Computed values

With PBEsol on rescaled r²SCAN geometries, we obtain for migration of the helium interstitial in Ti2N (#136) (remark: not checked against measurements; in at least one functional the barrier is too small to resolve) a migration barrier for 3D diffusion without ZPE correction of 0.67 eV and a migration energy Em for three-dimensional diffusion including r2SCAN ZPE of 0.72 eV.
With r²SCAN-D4//ωB97X-D3(BJ), we obtain for the gas-phase ion-pair formation e⁻ + HfBr(NMe2) → HfBr⁻ + NMe2⁺ (rearranged) + e⁻ (remark: not checked against measurements; the spin-orbit correction may lower a closed shell slightly too much) a thermodynamic threshold energy at 0 K of 9.30 eV.
With rev-vdW-DF2, we obtain for the band of the C-C stretch of CH bonded to two C and Hf (mixed with the bend of CH bonded to two C and Hf; the higher in wavenumber of 2 such; 4 modes per cell) at the reacting site after the step O-H* + HfCp2Cl2 → O-Hf(C5H5)2Cl* + HCl on (101) surface of α-cristobalite SiO2 with 4.9 Q³ silanols/nm² (in-plane cell area of 1.6 nm²) (remark: not checked against measurements; the product may have lower forms) an integrated IR absorption intensity per cell, polarised along the surface normal of 1.2 km/mol.
With RPBE ΔSCF on r²SCAN+rVV10 geometries, we obtain for a surface Mo atom (bonded to O, H and 10 Mo; 1.2 Å below the adsorbate-free surface's top heavy atom; one of 2 alike) beside reacted SiH2(NEt2)2 (split into C8H21N2Si (on O) and H (on Mo)) on Mo(110), with half a layer of O in threefold hollows (2×1) (coverage 0.55 per nm²) (remark: its lab check passed, but had no case like this; other products may be lower) a Mo 3d5/2 BE (vs. EF, one-point calibration to experiment) of 227.98 eV and a Mo 3d5/2 binding energy shift relative to the substrate peak of 0.08 eV.
Calculations on a Ga atom (with a share of the trapped electrons; neighbours O at 1.85, 1.87 and 1.96 Å; nearest metal In at 2.70 Å; 1.87 Å from the defect) at an O vacancy holding one H (charge -1; as H on metal; the missing O was bonded to 3 In and 1 Ga; nearest metals In at 1.8 Å, Ga at 1.9 Å, In at 2.4 Å, In at 2.8 Å and In at 3.4 Å) in amorphous phase of In-Ga-Zn-O with 10:1:1 cation stoichiometry with DFT-r2SCAN (remark: such values missed their lab check; a learned potential made the glass; it may ionize in a larger cell; metals trap two of the electrons, and in HSE06 such forms are almost never as stable as charge +1; the sign means little, as η is near 1) yield a C_Q(⁷¹Ga) of 16.7 MHz and an asymmetry parameter η of the electric field gradient tensor of 0.82.
With ωB97M-V/SMD//B3LYP-D4, we obtain for H2O2-induced Si–Ge bond oxidation with F⁻ participation in aqueous medium for a cluster mimicking SiGe (Si(OH)3-GeH3) (extra explicit H2O: 3, etchant: 1 M and preassociated, oxidation: multistep) (remark: this method missed its lab check) an electronic energy of the post-reaction complex with respect to the separated reactants of -532.4 kJ/mol.
With HSE06 ΔSCF on r²SCAN geometries, we obtain for an O atom (neighbours Ga at 1.80 Å (which has 4 O), Ga at 1.89 Å (4 O), Zn at 2.14 Å (5 O)) in amorphous phase of In-Ga-Zn-O with 2:3:1 cation stoichiometry (pristine structure from quench run 7) (remark: not checked against measurements; a learned potential made the glass) an O 1s XPS binding energy shift vs. the mean over O atoms in the defect-free film of -0.47 eV.
Calculations on an F atom (bonded to Xe) of intact adsorbed XeF2 on fluorinated (-111) facet of m-HfO2 (θ_F = 18.3 nm⁻²) (at a coverage of 0.76/nm²) with PBEsol ΔSCF on r²SCAN+rVV10 geometries (remark: not checked against measurements; the surface is metastable, as it has a lower form; a bond of the surface opens; less sure, as electrons probably drifted into a level that the hole pulls down) yield a F 1s core-level shift (CLS) from the line of F bound to Xe in gas-phase XeF2 of 0.73 eV.
With DFT-HSE06, we obtain for vanadium incorporated on the aluminum sublattice in α-Al2O3 (charge +1, spin 1/2, about C1 symmetry, nucleus: Al with 6 O at 1.84 to 1.98 Å, 3.55 Å from the atom with the most spin) (remark: the isotropic part lacks core polarization) an a_iso(²⁷Al) of 7.53 MHz and a ²⁷Al dipolar hyperfine coupling b (A∥ = a_iso + 2b) of 1.04 MHz.
With harmonic transition-state theory on r²SCAN+rVV10//rev-vdW-DF2, we obtain for SiH2Cl2* dissociation into SiH2Cl* and Cl* on Si-terminated TaSi2(10-12) with 7.9 preadsorbed Br atoms per nm² (in-plane cell area 1.53 nm²) (remark: the same calculation in rev-vdW-DF2 missed its lab check on clean surfaces' barriers; the surface itself rearranges; an adsorbed state may be short-lived; it may split as it lands; the layer has a lower arrangement that the search missed; the layer rearranges into a higher form than its reference, and a lower one may exist; may include a further rebuilding of the surface; only an estimate, as no saddle converged) a log10(k1/s⁻¹), forward step, T = 200 °C of -15.7, a log10(k1/s⁻¹), forward step, T = 300 °C of -11.2 and a log10(k1/s⁻¹), forward step, T = 400 °C of -7.9.
With HSE06 ΔSCF on r²SCAN+rVV10 geometries, we obtain for a C atom (bonded to 2 H, C and Ga; C-C 1.53 Å, C-Ga 1.98 Å; one of 2 alike) of intact adsorbed GaEt3 on clean (100) surface of germanium with p(2×2) ordering of buckled dimers (at a coverage of 0.78/nm²) (remark: not checked against measurements; at best metastable, as a reacted form is lower) a CLS of C 1s relative to C bonded to 2 H, C and Ga in triethylgallium vapour of -1.48 eV.
Calculations on the reaction Ir(cyclo[CH2CH2CHCHCH2CHCHCH])(EtCp)* → Ir(EtCp)* + cyclo[CH2CH2CHCHCH2CHCHCH]* on Ir(100) with harmonic transition-state theory on rev-vdW-DF2 (remark: this method missed its lab check on barriers; an adsorbate's ring lies on the surface, and has nearly left its metal; DFT didn't follow the whole path) yield a log10(k1/s⁻¹), forward step, T = 200 °C of -1.1, a log10(k1/s⁻¹), forward step, T = 300 °C of 1.4 and a log10(k1/s⁻¹), forward step, T = 400 °C of 3.2.
With LAK on r²SCAN geometries, we obtain for an O atom (bonded to 1 In and 3 Zn; 2.77 Å from the defect) at an O vacancy holding two H (charge +2; as one H on metal and a hydroxyl; the missing O was bonded to 4 Zn; nearest metals Zn at 1.9 Å, Zn at 1.9 Å, Zn at 2.1 Å, Zn at 3.2 Å and Zn at 3.4 Å) in In-Zn-O in the amorphous phase (In:Zn at. ratio 1:3) (remark: such values missed their lab check; a learned potential made the glass) a ¹⁷O NMR quadrupolar coupling parameter C_Q of -1.99 MHz.
With DFT-r2SCAN, we obtain for As on Ga's site next to B on Ga's site in zinc-blende GaAs (F-43m) (charge 0) a Bader charge of one Ga atom 6.3 Å from the defect center of 0.66 e.
Calculations on an extra Ag atom in phosphosilicate glass with one P to eight Si (charge -1, Fermi level at mid-gap, mean over cells' lowest sites) with DD-PBE0 on r²SCAN geometries (remark: not checked against measurements; the glass is a bond-switching model) yield a solution energy relative to an isolated Ag atom of 1.95 eV.
With harmonic transition-state theory on rev-vdW-DF2, we obtain for Si3H8(ads) → SiH3SiH2(ads) + SiH3(ads) on CoSi2(111) (Si termination, Cl precoverage 9.0 nm⁻²) (in-plane cell area 1.12 nm²) (remark: this method missed its lab check on clean surfaces' barriers; the layer rearranges into a higher form than its reference, and a lower one may exist; an adsorbed state may be short-lived; the surface itself rearranges; may include a further rebuilding of the surface; only an estimate, as no saddle converged) a log10 of the reverse rate coefficient in s⁻¹ per surface site at 300 °C, for unit coverages of the reacting species of 5.2.
Calculations on the reaction Rh(acac)(cod)* → Rh(acac)* + cod* on Rh(211) (acac: acetylacetonate, cod: 1,5-cyclooctadiene) with RPBE//rev-vdW-DF2 (remark: this method puts whole depositions too far uphill) yield a ΔEr (each adsorbed species calculated separately) of -0.93 eV.
With PBEsol on r²SCAN+rVV10 geometries, we obtain for a freestanding (101)-oriented Hf0.5Zr0.5O2 thin film 8 cation layers thick, cut from the ferroelectric orthorhombic Pca2_1 phase (polar axis c, Hf and Zr in alternate planes, with 1 × (O replaced by N on the positive face and H⁺ added on the negative face) per 37 Å² cell) (remark: not checked against measurements; sensitive to the arrangement of H) a vacuum-level shift on going from the negatively to the positively polarised face of 0.70 eV.
With CCSD(T)//ωB97X-D3(BJ), we obtain for Cl⁻ formation from gaseous TaCl5(PH3) by electron-induced ion-pair dissociation, leaving TaCl4(PH3)⁺ (remark: not checked against measurements) a thermodynamic threshold energy at 0 K of 6.94 eV.
Calculations on the gas-phase insertion ScBr3 + SiHCl → Sc(SiHBrCl)Br2 with ωB97X-D3(BJ) (remark: a species has a lower isomer; the bond is only partly broken in the product) yield a Sc···Br separation in the product after cleavage of this bond of 2.59 Å, a Mayer bond order of the broken Sc-Br bond in the product of 0.60, a Sc–Si internuclear separation for the product's new bond of 2.62 Å, a Mayer bond order of the new Sc-Si bond in the product of 0.73, a Si–Br internuclear separation for the product's new bond of 2.44 Å and a Mayer bond order of the new Si-Br bond in the product of 0.71.
With PBEsol on HSE06 geometries, we obtain for vanadium incorporated on the aluminum sublattice in 2H-AlN (charge -1, spin 3/2, about C1 symmetry, nucleus: V with 4 N at 2.06 to 2.11 Å, part of the defect and with the most spin) (remark: transition-metal guests' couplings missed their lab check; the orbital term is left out, and may be large) an isotropic part of the ⁵¹V A tensor of -73.2 MHz and a dipolar ⁵¹V hyperfine coupling T (A∥ = a_iso + 2T) of 9.78 MHz.
Calculations on the zinc-nickel pair (Zn_Si–Ni_i) in diamond cubic Si (#227) (charge 0, spin 1, about C3v symmetry, nucleus: Si with 4 Si at 2.34 to 2.37 Å and 1 Ni at 2.59 Å, 2.59 Å from the atom with the most spin, mean of 3 alike) with PBEsol on HSE06 geometries (remark: the ground state is unsure) yield a net unpaired spin inside the atomic Voronoi polyhedron of 0.010 electrons.
Calculations on a shorted Hf0.5Zr0.5O2-based FeCAP (Pca21 phase, (111) orientation) with Pt(111) electrodes (6 cation planes thick, ordered alloy, fcc Pt strained to fit the film, abrupt single-domain model, polarization counted from cubic fluorite, with Nb in place of all the outermost cations and 1/2 O added for each outermost cation at its top interface, polarized away from the top interface) with TASK on r²SCAN+rVV10 geometries (remark: not checked against measurements; an electrode reconstructed) yield an E⊥ in the film (normal to the film plane, negative if opposing P) of 3.8 MV/cm.
Calculations on Si–O bond cleavage in SiF3-OSiH3 (a cluster model of SiO2) by HF in aqueous solution (extra explicit waters: 6, etchant: 1 M, mechanism: associative) with ωB97M-V/SMD//B3LYP-D4 (remark: this method missed its lab check; rough, as its top isn't a saddle) yield a Gibbs energy of activation at 25 °C taken as the largest increase from the reactants or any preceding minimum of 31.9 kJ/mol, a log10 of the pseudo-first-order Eyring rate constant per bond in s⁻¹ at 25 °C and 1 mol/L etchant of 7.2 and a per-bond log_10(k_TST/L mol⁻¹ s⁻¹) at 25 °C in the dilute limit of 7.2.